[HSE] Pd2CuGa in P4/mmm: ΔHf = -0.63 eV/atom
[r²SCAN] Al2PtTi in Fm-3m, cubic: ΔHf = -0.74 eV/atom
[r²SCAN] ZnNb4C2S in P-6m2, hexagonal: ΔHf = -0.72 eV/atom
[BEEF-vdW] CuLuSi in P63/mmc, hexagonal: ΔHf = -0.59 eV/atom
[HSE] SnCu2Na2Te4 in C2/m, monoclinic: ΔHf = -0.49 eV/atom
[r²SCAN] Rb2ZnO2 in Ibam: ΔHf = -1.42 eV/atom
[MACE-MPA-0 (machine-learned potential)] InCd9Sb2 in P-3m1, trigonal: ΔHf = 0.05 eV/atom
[GGA-PBEsol] LaNaOSe in P4/nmm: ΔHf = -2.30 eV/atom
[GGA-PBEsol] Li2H4O2BrI in Pmm2, orthorhombic: ΔHf = -1.30 eV/atom
[PET-OMat-S (machine-learned potential)] Al2AgTi in Fm-3m, cubic: ΔHf = -0.09 eV/atom
[AM05] InPtRhMn in F-43m, cubic (remark: doubtful: it includes the strain energy of another functional's geometry): ΔHf = -0.30 eV/atom
[PET-OMAD-S (machine-learned potential)] WNbTa4 in Amm2, orthorhombic: ΔHf = -0.02 eV/atom
[LDA] Hf2MgCaO6 in Imm2, orthorhombic (remark: doubtful: it includes the strain energy of another functional's geometry): ΔHf = -3.63 eV/atom
[r²SCAN] Al3GaPSb3 in Amm2: ΔHf = -0.29 eV/atom
[rMS-RPBEl] Pd3Al in Pm-3m, cubic: ΔHf = -0.66 eV/atom
[HSE] SnNiPdZr in F-43m, cubic: ΔHf = -0.73 eV/atom
[TM] Pt2Ti in Immm, orthorhombic: ΔHf = -0.86 eV/atom
[HSE] CuAuPtHf in I-4m2, tetragonal (remark: doubtful: it includes the strain energy of another functional's geometry): ΔHf = -0.63 eV/atom
[r²SCAN] KGeH3 in P21/m, monoclinic: ΔHf = -0.18 eV/atom
[RPA@PBEsol] HgRhZr2 in P4/mmm, tetragonal (remark: doubtful: it includes the strain energy of another functional's geometry): ΔHf = -0.48 eV/atom
[r²SCAN] SrSbAs in P3m1: ΔHf = -0.69 eV/atom
[MACE-MPA-0 (machine-learned potential)] ZnCd2HgS3Se in Pm: ΔHf = -0.53 eV/atom
[r²SCAN] GeC3 in Imm2, orthorhombic: ΔHf = 0.67 eV/atom
[HSE] GaNaGeSe4 in I-4, tetragonal: ΔHf = -0.71 eV/atom
[r²SCAN] SrBi2HfO6 in R3: ΔHf = -2.37 eV/atom
[PET-OMat-S (machine-learned potential)] Li2YScSe4 in P2/m: ΔHf = -1.65 eV/atom
[rev-vdW-DF2] ordered LiIn0.5Ga0.5Se2 in I-4, tetragonal: ΔHf = -0.88 eV/atom
[LDA] ordered Sr0.5Ca0.5Au in Amm2, orthorhombic: ΔHf = -0.75 eV/atom
[vdW-DF-cx] ZnLiZr2Sc8 in I4/mmm, tetragonal (remark: doubtful: it includes the strain energy of another functional's geometry): ΔHf = -0.01 eV/atom
[RPA@r2SCAN] PbHfS3Te in P3m1, trigonal: ΔHf = -0.90 eV/atom
[GGA-PBEsol] ordered Cd0.5Hg0.25Zn0.25S in R3m, rhombohedral: ΔHf = -0.55 eV/atom
[r2SCAN+SOC] Al3GaBAs5 in R3m, rhombohedral (remark: doubtful: it includes the strain energy of another functional's geometry): ΔHf = -0.36 eV/atom